Simulation summary

[r²SCAN+rVV10] TlErP2Se6 (P2_1), T = 300 K: median mean free path Λ of thermal energy carriers = 35 nm, median heat-carrier speed = 1.5 km/s, thermal-conductivity-weighted median phonon lifetime = 19 ps
[r2SCAN meta-GGA] CsPdAlF6 (cesium palladium aluminum fluoride) (Pnma), T = 300 K: median mean free path Λ of thermal energy carriers = 1.4 nm, median heat-carrier speed = 1.8 km/s, thermal-conductivity-weighted median phonon lifetime = 0.76 ps